| Compound | System | Method | Remark | Result |
|---|---|---|---|---|
| aqueous TaO(OH)2-OTaO(OH)2 + H3PO4 reaction (Ta–O cleavage, Ta2O5 cluster model) | 1 further explicit water, [etchant] = 1 M, path with the metal binding the incoming group first | LC-ωPBE-D3(BJ)/SMD//B3LYP-D4 | this method missed its lab check; the metal has fewer neighbors than in many solids, so may react far more easily than its film; the metal may hold too few waters; ωB97M-V's barriers on metals are below measured ones; forms with a further bridge, which can be much lower, were left out | Gibbs energy of activation at 25 °C taken as the largest increase from the reactants or any preceding minimum 65.4 kJ mol⁻¹; per-bond log10 TST rate (rate in s⁻¹) for 1 M etchant at T = 25 °C 1.3 |
| aqueous cleavage of the Ge-Ge bond of Ge(OH)2-Ge on an edge of a ten-atom cage cut from germanium and capped with H, as on a (100) face (a cluster model of germanium) by water | +3 explicit H2O, pure H2O, direct, no adduct, not the lowest path found | ωB97M-V/C-PCM//B3LYP-D4 | this method missed its lab check; ωB97M-V's barriers for Ge and SiGe are far above those from measured etch rates | Gibbs energy of activation at 25 °C taken as the largest increase from the reactants or any preceding minimum 125.2 kJ mol⁻¹ |
| neutral aqueous hydrolysis of Si(GeH3)3–OH (a cluster mimicking SiGe) at the Si–O bond | extra explicit H2O: 3, medium: pure water, mechanism: associative | ωB97M-V/SMD//B3LYP-D4 | this method missed its lab check | Gibbs energy of activation at 25 °C taken as the largest increase from the reactants or any preceding minimum 84.1 kJ mol⁻¹; log10 k (Eyring, per bond, k in s⁻¹, 25 °C, pure water) -1.9 |
| Sc-N bond breaking by acid hydrolysis (H3O⁺, aqueous) in the ScCl2(H2O)-NHSc(OH)2(H2O) cluster model of ScN | hydrolysis in 1 M etchant with 3 extra explicit solvent waters | PBE0-D3(BJ)/SMD//B3LYP-D4 | this method missed its lab check; the metal has fewer neighbors than in many solids, so may react far more easily than its film; the metal may hold too few waters; ωB97M-V's barriers on metals are below measured ones; forms with a further bridge, which can be much lower, were left out | Gibbs energy of activation at 25 °C taken as the largest increase from the reactants or any preceding minimum 59.0 kJ mol⁻¹; per-bond log10 TST rate (rate in s⁻¹) for 1 M etchant at T = 25 °C 2.5 |